1. gas-phase ion-pair dissociation e⁻ + SiH₂ClI → SiH₂Cl⁺ + I⁻ + e⁻: ωB97M-V//ωB97X-D3(BJ) (remark: not checked against measurements) thermochemical reaction threshold ΔE(0 K) 7.96 eV
2. gas-phase reaction HCl + Si(OH)(OSiH3)3 → H2O + SiCl(OSiH3)3, second reactant: a molecular model of a lone silanol; surface modeled: silica: CCSD(T)//ωB97X-D3(BJ) (remark: not checked against measurements) enthalpy change from reactants to products at 298 K 16.0 kJ mol⁻¹
3. the gas-phase dissociative electron attachment e⁻ + TaMe4 → TaMe3 + CH3⁻: ωB97M-V//ωB97X-D3(BJ) (remark: not checked against measurements; a structure keeps a stray imaginary mode; a ground state's spin is unsure; spin-contaminated) thermochemical reaction threshold ΔE(0 K) 3.01 eV
4. C54 TiSi₂ (113) twin boundary with P substituting for Si, 2.79 solute atoms per nm², axes named a < b < c: PBEsol + Landauer transport (remark: the same calculation in r2SCAN missed its lab check on pure metals' clean boundaries; may not be converged) solute contribution to the specific grain boundary resistance 0.31 fΩ m², resistance–area product (RA) 1.97 fΩ m², ⟨R⟩, average electron reflection probability 54.1 %, specific Landauer conductance (per unit area) 0.2754 ×10¹⁵ S/m²
5. single W atom on suspended single-layer 1T-PtSe₂ with one V_Se in the top face: r2SCAN+rVV10 (remark: not checked against measurements; may not be converged; assumes that the spin changes freely; a lower state that displaces an atom of the sheet isn't counted) cross-layer diffusion barrier from the global-minimum site 3.31 eV
6. free-standing Hf₀.₅Zr₀.₅O₂ slab (parent phase: polar orthorhombic Pca21, orientation: (011), cation layers: 8), polar axis c, Hf and Zr in alternate planes, at +1.5% biaxial strain, with 1 × (OH⁻ added on the positive face and H⁺ added on the negative face) per 39 Å² cell: PBEsol on r2SCAN+rVV10 geometries (remark: not checked against measurements; rough, as the bare film leaves this phase) reaction energy relative to the bare film per pair of charges added to the surfaces, with uptake of H₂O (negative if favorable) -0.799 eV
7. amorphous Al₂O₃ with 7.2 OH/nm², reaction O-[C4H12NSi]* + Mo(NMe2)4 → O-Mo(NMe2)3* + [C4H12NSi]NMe2 (Mo(NMe2)4 = tetrakis(dimethylamido)molybdenum) at a full inhibitor layer of bis(dimethylamino)dimethylsilane (bound by SiMe2(NMe2)2 + H* → SiC4H12N* + C2H7N; 1.8 per nm²), A = 1.11 nm², P = 10 Pa: transition-state theory on r2SCAN+rVV10 (remark: not checked against measurements; an unconfirmed saddle; its electronic state is in doubt; one patch of a glass that a learned potential made; the slab has a lower form; with estimated vibrations) log10(A / s⁻¹) for the reaction from the adsorbed state at 250 °C 9.4, decadic logarithm of the rate coefficient in s⁻¹ for reaction out of the adsorbed state at 250 °C -15.2
8. reaction Ru(CH2CHCHCH2)(PhEt)* → Ru(CH2CHCHCH)(PhEt)* + H* on Ru(10-11), PhEt: ethylbenzene: harmonic transition-state theory on RPBE//rev-vdW-DF2 (remark: the barrier may be far too high, as the path may not begin at the reactant's lowest pose) log10(k1/s⁻¹), forward step, T = 200 °C 6.1, log10(k1/s⁻¹), forward step, T = 300 °C 7.5, log10(k1/s⁻¹), forward step, T = 400 °C 8.5, log10 of the reverse rate constant in s⁻¹ at 300 °C, per site at unit coverages 6.6, log10 of the reactive sticking probability at 300 °C 0.0
9. gas-phase reaction Si(SiH3)F3 → SiF3 + SiH3: CCSD(T)//PBE0-D3(BJ) bond-breaking enthalpy at 298 K 345.3 kJ mol⁻¹
10. As dangling bond (backed by one As, one Ga and one In) with O in place of the As near the interface of Al2O3 on As-terminated In0.5Ga0.5As(001), d = 0.9 Å into In₀.₅Ga₀.₅As, interface 1: upper As-term. In₀.₅Ga₀.₅As(001)/Al₂O₃: TASK (remark: one site in one model; one charge is only metastable; includes a wider rearrangement of the stack; the same calculation in HSE06 missed its lab check) defect transition level (0/-2) above EV of In₀.₅Ga₀.₅As -0.10 eV, defect transition level (-1/-2) above EV of In₀.₅Ga₀.₅As -0.26 eV
11. gaseous InH3(NCMe), name: (acetonitrile)trihydridoindium: binary-encounter-Bethe (BEB) theory on Hartree-Fock orbitals with an ωB97M-V threshold (remark: not checked against measurements) total electron-impact ionization cross section at 70 eV 11.4 Å², total electron-impact ionization cross section at 100 eV 11.1 Å², total electron-impact ionization cross section at 200 eV 8.96 Å², total electron-impact ionization cross section at 500 eV 5.41 Å², total electron-impact ionization cross section at 1000 eV 3.33 Å²
12. α-quartz silicon(IV) oxide (space group #154), Cu interstitial: r2SCAN with HSE06 band edges (remark: a lower state may be missing) 0–0 transition energy for hole capture starting from charge state -1 5.83 eV, Franck–Condon relaxation energy on hole trapping by the -1 charge state 1.34 eV, mean phonon energy of the q → q + 1 hole-capture transition with q = -1 71 meV, lower limit of the Huang-Rhys parameter for hole capture at q = -1 19.0, classical barrier ΔEb for non-radiative hole capture in the -1 charge state 3.77 eV, emission FWHM at room temperature for hole capture in charge state -1 0.77 eV
13. solid Al(hfac)3, molecular solid, P21/c, 4 f.u. per primitive cell, assumed isostructural with the chromium analogue: rev-vdW-DF2 (remark: this method missed its lab check on differences between like compounds) zero-point energy difference (gas − solid) -4.0 kJ mol⁻¹
14. β-ZrF₄(100) with one additional formula unit of ZrF₄, added Zr atom (originally bonded to 6 F) carrying 1 hfac (the surface has 1 F fewer), cell area 1.54 nm²: r2SCAN+rVV10 Zr Bader charge 2.85 e, sum of the Bader charges of the ligands -0.64 e, outward displacement of the Zr atom 0.08 angstrom, minimum Zr-surface bond length 2.09 angstrom, number of remaining Zr–surface bonds 4
15. amorphous In-Zn-O with In:Zn = 1:3, O atom (of a hydroxyl; neighbours Zn at 1.96 Å (which has 4 O), In at 2.13 Å (6 O); H at 0.966 Å; 0.97 Å from the defect) at interstitial H (charge -1; as a hydroxyl; nearest metals Zn at 2.4 Å, In at 2.5 Å, Zn at 2.6 Å, In at 2.6 Å and Zn at 2.8 Å): HSE06 on r2SCAN geometries (remark: such values missed their lab check; a learned potential made the glass; metals trap two of the electrons, and in HSE06 such forms are almost never as stable as charge +1; includes a lasting rearrangement of the glass) C_Q(¹⁷O) -6.39 MHz, quadrupolar asymmetry 0.84
16. CCHC(C)O* → CCC(C)O* + H* on Mo(110): RPBE//rev-vdW-DF2 intrinsic activation energy of the surface step, from the adsorbed reactant 1.15 eV
17. reaction Ru(EtCp)2(g) + Al(CH3)3(g) → RuAl(s) + 2.12 cyclo[C(CHCH3)CHCHCHCH](g) + 7/10 H2(g) + 2.16 CH4(g): RPBE//rev-vdW-DF2 (remark: this method missed its lab check, putting depositions too far uphill) electronic energy change of the reaction, ΔE -0.22 eV, reaction Gibbs energy at 200 °C with all gaseous species at partial pressures of 1 bar -2.32 eV, reaction Gibbs energy at 300 °C with all gaseous species at partial pressures of 1 bar -2.71 eV, reaction Gibbs energy at 400 °C with all gaseous species at partial pressures of 1 bar -3.09 eV
18. the aqueous equilibrium [WO2(OH)2(H2O)2] + C6H5NO2 ⇌ [WO2(C6H4NO2)(OH)(H2O)] + 2 H2O, ligand, in any protonation state: picolinate: r2SCAN-D4/SMD//B3LYP-D4 with no outer waters (remark: not checked against measurements, and ωB97M-V/SMD's mean absolute error on binding constants is 8.1 log units) log_10 K (25 °C) 5.0
19. HfSi (hafnium monosilicide) (space group #62), (201) face, outer planes as cut: Hf/HfSi/Si/Si at depths of 0.0/0.6/1.2/1.5 Å, axes: 6.9 × 3.8 × 5.2 Å: rev-vdW-DF2 (remark: not checked against measurements) E_vac − EF 4.4 eV
20. amorphous SiO₂ with a monoclinic HfO₂(001) overlayer, O vacancy (charge +2; 0.2 Å into the monoclinic HfO2 from the interface; nearest its centre are O at 1.3 Å, Si at 1.5 Å and O at 1.7 Å) in a stack: PBEsol on HSE06 geometries (remark: atoms' shifts narrowly missed their lab check; one small model of the interface; includes a wider rearrangement of the stack; atoms move off their sites; the defect has rebonded away from its first site; not converged with the cell's size) defect-induced initial-state O 1s core-level shift for one atom 1.3 Å from the defect center 0.18 eV, defect-induced initial-state Si 2p core-level shift for one atom 1.5 Å from the defect center 0.44 eV, defect-induced initial-state O 1s core-level shift for one atom 1.7 Å from the defect center 1.40 eV, defect-induced initial-state O 1s core-level shift for one atom 2.2 Å from the defect center 0.50 eV, defect-induced initial-state Hf 4f core-level shift for one atom 2.2 Å from the defect center 0.59 eV, defect-induced initial-state Hf 4f core-level shift for one atom 2.5 Å from the defect center 0.72 eV
21. the gas-phase dissociative electron attachment e⁻ + CoOI2 → CoOI + I⁻: PBE0-D3(BJ)//ωB97X-D3(BJ) (remark: not checked against measurements; a ground state's spin is unsure; an electronic state is unsure) thermochemical reaction threshold ΔE(0 K) -2.15 eV
22. RhAl (rhodium aluminide) (space group #221), V_Rh–N complex: PBEsol on rescaled r2SCAN geometries (remark: not checked against measurements) log₁₀(N_vac/N_host) for a trapped N fraction of 0.5 at T = 100 °C -30.9, log₁₀(N_vac/N_host) for a trapped N fraction of 0.5 at T = 400 °C -17.2, log₁₀(N_vac/N_host) for a trapped N fraction of 0.5 at T = 800 °C -10.9
23. cluster of 6 Ru atoms on Si(111) with each top Si atom bonded to one CH₃, most stable cluster geometry obtained, surface reaction not included: GGA-PBEsol (remark: the same calculation in r2SCAN+rVV10 missed its lab check) ΔE per atom relative to bulk metal 3.23 eV, binding energy per atom relative to free atoms (positive = bound) 4.54 eV
24. Co23B6 (space group Fm-3m): optB88-vdW//rev-vdW-DF2 (remark: not checked against measurements; a lower electronic state may exist) enthalpy of formation at 298 K (harmonic approximation) -0.135 eV atom⁻¹
25. Cu (copper) (space group #225), Zn_Cu at the unstable stacking fault along the 1/2[11̄0] slip path on (110): PBEsol on r2SCAN geometries (remark: not checked against measurements) E_seg at the site nearest the fault plane, negative for binding -0.062 eV
26. the third transition state in the aqueous cleavage of the Si-Ge bond of SiH2(GeH3)-GeH3 (a cluster model of SiGe) by OH⁻ with N(CH3)4⁺, 3 further explicit waters, etchant at 1 mol/L, its parts already together, associative path; at this point: H transfer: ωB97M-V/SMD//B3LYP-D4 intrinsic atomic orbital partial charge on the central silicon atom 0.88 e, q_IAO(leaving Ge) -0.12 e
27. gas-phase dissociative ionization e⁻ + ZrCl3(NHtBu) → ZrCl3⁺ + NHtBu + 2 e⁻: r2SCAN-D4//ωB97X-D3(BJ) (remark: not checked against measurements) thermochemical reaction threshold ΔE(0 K) 11.77 eV
28. C (space group Fd-3m), interstitial C next to interstitial H, charge 0, spin 1/2, about Cs symmetry, nucleus: C with 4 C at 1.44 to 1.58 Å, 2.23 Å from the atom with the most spin, mean of 2 alike: HSE ¹³C hyperfine tensor eigenvalue with the smallest absolute value 55.8 MHz, principal ¹³C hyperfine coupling constant of intermediate magnitude 57.1 MHz, principal ¹³C hyperfine coupling constant of largest magnitude 74.2 MHz, core spin-polarisation contribution to the ¹³C Fermi contact term -4.62 MHz
29. gas-phase insertion MoH2Cp2 + SiCl2 → MoH(SiHCl2)Cp2: ωB97M-V//ωB97X-D3(BJ) Eckart transmission coefficient for the highest-energy transition state at 100 °C 1.1, Eckart transmission coefficient for the highest-energy transition state at 200 °C 1.1, Eckart transmission coefficient for the highest-energy transition state at 300 °C 1, Eckart transmission coefficient for the highest-energy transition state at 400 °C 1
30. VO(NH₂)₂ → VO(NH₂) + NH₂ (gas phase): B2GP-PLYP-D3(BJ)//ωB97X-D3(BJ) (remark: not checked against measurements) BDE at 0 K 4.27 eV
31. gas-phase reaction PH2(tBu) + NH3 → PH2(NH2) + isobutane: PBE0-D3(BJ) (remark: not checked against measurements) reaction enthalpy change, ΔH_rxn (298 K) 2.4 kJ mol⁻¹, ΔrS(298 K, 1 bar) 18 J/(mol K)
32. 4H-SiC (space group P63mc), interstitial Fe, net spin 0 μB at charge +2 and 1 μB at charge +1, in a metastable form at charge +1: r2SCAN + one-dimensional multiphonon theory with HSE06 coupling (remark: such values missed their lab check badly, and real capture can be far faster) direct NMP hole capture cross section, 300 K, charge state +1 3e-20 cm²